Calculated properties

[r²SCAN+rVV10] LaNi2P2 in I4/mmm, (100) surface, 5.9 Å film: DOS within ~0.2 eV of E_F = 0.798 states/eV per atom